Calculated properties

Q: What does r2SCAN with HSE06 band edges give for lead replacing zinc in ordered Mg0.5Zn0.5O [Pmc21, orthorhombic] (atomically ordered alloy)?
A: The zero phonon line (hole capture at charge 0) is 2.06 eV, the relaxation energy (hole capture at charge 0) is 0.70 eV, the mean phonon energy (hole capture at charge 0) is 53 meV, the lower bound on the Huang Rhys factor (hole capture at charge 0) is 13.2, the classical barrier to nonradiative capture (hole capture at charge 0) is 0.65 eV and the emission width at 300 K (hole capture at charge 0) is 0.52 eV.

Task: estimate the HSE06 result for Nb on La's site in cubic La2O3 [Ia-3] (on the 24d site with 6 O neighbours at a mean 2.45 Å).
Answer: distance from the Nb atom to its nearest neighbour, O (charge -1) 1.97 Å, displacement of the Nb atom from the lattice site (charge -1) 0.81 Å, distance from the Nb atom to its nearest neighbour, O (charge -2) 1.97 Å and displacement of the Nb atom from the lattice site (charge -2) 0.80 Å

Task: estimate the harmonic transition-state theory on RPBE//rev-vdW-DF2 result for the dissociation of adsorbed CH3CH(CH3)OH into adsorbed CH3C(CH3)OH and H on F-precovered Ru(0001) (11.8 F atoms per nm²) (supercell area of 1.02 nm²) (remark: the barrier may be too high, as the path starts above the reactants' lowest state; the barrier may be too low, as DFT didn't follow the whole path; may be too fast, as any rise to the separated fragments isn't counted).
Answer: log10 of the forward rate constant in s⁻¹ (200 °C) -1.1, log10 of the forward rate constant in s⁻¹ (300 °C) 1.4 and log10 of the forward rate constant in s⁻¹ (400 °C) 3.1

Task: estimate the HSE06 on r2SCAN geometries result for an In atom (neighbours O at 2.12, 2.17, 2.18, 2.21, 2.22 and 2.32 Å; nearest metal In at 3.27 Å; 5.33 Å from the defect) at an O vacancy holding one H (charge 0; as H on metal; the missing O was bonded to 2 In and 1 Ga; nearest metals In at 2.0 Å, Ga at 2.2 Å, Ga at 2.9 Å, In at 3.3 Å and In at 3.6 Å) in amorphous In-Ga-O with In:Ga = 3:1 (remark: not checked against measurements; a learned potential made the glass; it may ionize in a larger cell; this method's Ga and In couplings were 30 to 70% too small in two measured radicals; the isotropic part lacks core polarization; this form is never the stable one in HSE06).
Answer: isotropic ¹¹⁵In hyperfine coupling 257 MHz, principal ¹¹⁵In hyperfine value (smallest in size) 254 MHz, principal ¹¹⁵In hyperfine value (middle in size) 254 MHz and principal ¹¹⁵In hyperfine value (largest in size) 263 MHz

Q: What does optB88-vdW//rev-vdW-DF2 give for the reaction PtCl2(CO)2* → PtCl2(CO)* + CO* on Si-terminated PtSi(011) (axes b < a < c) precovered with 2.5 H per nm² (supercell area of 1.58 nm²) (remark: the same calculation in rev-vdW-DF2 missed its lab check on clean surfaces' barriers; a lower path, on which other bonds change too, may exist; any barrier to entering the layer is left out)?
A: The energy of the transition state relative to the gas-phase reactant is -1.57 eV.

Task: estimate the PBE0-D3(BJ)//ωB97X-D3(BJ) result for the gas-phase protolysis Pt(MeCp)(CH3)3 + CH3C(O)OH → Pt(CH3C(O)O)(MeCp)(CH3)2 + CH4 (remark: the same calculation in ωB97M-V missed its lab check on transition metals' reaction enthalpies).
Answer: reaction enthalpy at 298 K -17.9 kJ/mol

Task: estimate the r2SCAN result for the calcium-fluorine pair (Ca_Zr–F_O) in m-ZrO2 (O site (3 × Zr, 2.05–2.16 Å), q = -1).
Answer: Bader charge of O (one atom 2.2 Å from the defect's centre) -1.35 e, Bader charge of O (mean over 2 atoms 2.4 Å from the defect's centre) -1.29 e, Bader charge of O (one atom 2.7 Å from the defect's centre) -1.36 e, Bader charge of Zr (one atom 2.8 Å from the defect's centre) 2.66 e, Bader charge of O (one atom 2.9 Å from the defect's centre) -1.35 e and Bader charge of Zr (one atom 3.1 Å from the defect's centre) 2.66 e

Task: estimate the r2SCAN result for (100) cleavage with Ge replacing Cu atoms at the fracture plane in Cu [Fm-3m, cubic] (Ge coverage 3.92 atoms nm⁻² or 1 per 4 primitive 1×1 cells, no net cell charge, cleavage through a 1.79 Å interlayer gap) (remark: this method missed its lab check).
Answer: change in the relaxed work of separation per Ge atom (its segregation energy from the crystal to the new surface, negative if it embrittles) -0.77 eV and relative change in the relaxed work of separation (from the pure crystal's) -13.8 %